Calculated properties

[r2SCAN meta-GGA] Pd5CdS (space group P4/mmm): average volume per atom = 16 Å³ per atom